| compound | symmetry | theory | result |
|---|---|---|---|
| RhAg₂Zn₅ | I4/mmm, #139 | r2SCAN meta-GGA | plasma energy ħω_p 6.41 eV; Fermi velocity vF (rms) 9.34 ×10⁵ m/s; bulk resistivity × electron mean free path 11.5 ×10⁻¹⁶ Ω m²; minimum plasma frequency 4.96 eV; largest intraband plasma frequency 7.02 eV; figure of merit ρλ along the optimal transport axis 9.71 ×10⁻¹⁶ Ω m² |
| CrMnGa | I4mm | r2SCAN meta-GGA | plasma energy ħω_p 3.59 eV; Fermi velocity vF (rms) 3.56 ×10⁵ m/s; bulk resistivity × electron mean free path 14.6 ×10⁻¹⁶ Ω m²; minimum plasma frequency 2.38 eV; largest intraband plasma frequency 4.07 eV; figure of merit ρλ along the optimal transport axis 11.6 ×10⁻¹⁶ Ω m² |
| CaY₂Rh₂ | P4/mbm, #127 | r2SCAN meta-GGA | plasma energy ħω_p 2.92 eV; Fermi velocity vF (rms) 3.43 ×10⁵ m/s; bulk resistivity × electron mean free path 22.3 ×10⁻¹⁶ Ω m²; minimum plasma frequency 2.62 eV; largest intraband plasma frequency 3.44 eV; figure of merit ρλ along the optimal transport axis 16.6 ×10⁻¹⁶ Ω m² |
| CeMgSn₂ | I4̄2m, #121 | r2SCAN meta-GGA | plasma energy ħω_p 1.68 eV; Fermi velocity vF (rms) 3.62 ×10⁵ m/s; bulk resistivity × electron mean free path 66.1 ×10⁻¹⁶ Ω m²; minimum plasma frequency 1.39 eV; largest intraband plasma frequency 1.80 eV; figure of merit ρλ along the optimal transport axis 58.9 ×10⁻¹⁶ Ω m² |
| Hf₂Ta₃Ga₄ | P2₁/c, #14 | r2SCAN meta-GGA | plasma energy ħω_p 2.58 eV; Fermi velocity vF (rms) 2.98 ×10⁵ m/s; bulk resistivity × electron mean free path 23.8 ×10⁻¹⁶ Ω m²; minimum plasma frequency 2.35 eV; largest intraband plasma frequency 2.87 eV; figure of merit ρλ along the optimal transport axis 19.1 ×10⁻¹⁶ Ω m² |
| Sr2Pt4AlGe3 | P-4m2 | r2SCAN meta-GGA | plasma energy ħω_p 4.41 eV; Fermi velocity vF (rms) 5.40 ×10⁵ m/s; bulk resistivity × electron mean free path 14.2 ×10⁻¹⁶ Ω m²; minimum plasma frequency 2.48 eV; largest intraband plasma frequency 5.11 eV; figure of merit ρλ along the optimal transport axis 10.6 ×10⁻¹⁶ Ω m² |
| Mg₂Ag₅Ga₄ | P1̄, #2 | r2SCAN meta-GGA | plasma energy ħω_p 5.28 eV; Fermi velocity vF (rms) 8.86 ×10⁵ m/s; bulk resistivity × electron mean free path 16.6 ×10⁻¹⁶ Ω m²; minimum plasma frequency 4.66 eV; largest intraband plasma frequency 5.77 eV; figure of merit ρλ along the optimal transport axis 14.3 ×10⁻¹⁶ Ω m² |
| BaNi3Ag2 | P6/mmm | r2SCAN meta-GGA | plasma energy ħω_p 3.26 eV; Fermi velocity vF (rms) 2.89 ×10⁵ m/s; bulk resistivity × electron mean free path 17.8 ×10⁻¹⁶ Ω m²; minimum plasma frequency 2.91 eV; largest intraband plasma frequency 3.86 eV; figure of merit ρλ along the optimal transport axis 13.6 ×10⁻¹⁶ Ω m² |
| Ag₂NiBr₆ | P2₁/c, #14 | r2SCAN+U+rVV10 | plasma energy ħω_p 1.11 eV; Fermi velocity vF (rms) 1.88 ×10⁵ m/s; bulk resistivity × electron mean free path 81.8 ×10⁻¹⁶ Ω m²; minimum plasma frequency 0.55 eV; largest intraband plasma frequency 1.50 eV; figure of merit ρλ along the optimal transport axis 48.5 ×10⁻¹⁶ Ω m² |
| Ca8Pt2Ge | Cm | r2SCAN meta-GGA | plasma energy ħω_p 2.00 eV; Fermi velocity vF (rms) 3.15 ×10⁵ m/s; bulk resistivity × electron mean free path 41.2 ×10⁻¹⁶ Ω m²; minimum plasma frequency 1.12 eV; largest intraband plasma frequency 2.60 eV; figure of merit ρλ along the optimal transport axis 25.4 ×10⁻¹⁶ Ω m² |
| PtAlSn | F-43m | r2SCAN meta-GGA | plasma energy ħω_p 7.29 eV; Fermi velocity vF (rms) 11.1 ×10⁵ m/s; bulk resistivity × electron mean free path 10.7 ×10⁻¹⁶ Ω m² |
| Mo₃As₇ | Im3̄m, #229 | r2SCAN meta-GGA | plasma energy ħω_p 1.91 eV; Fermi velocity vF (rms) 2.25 ×10⁵ m/s; bulk resistivity × electron mean free path 33.4 ×10⁻¹⁶ Ω m² |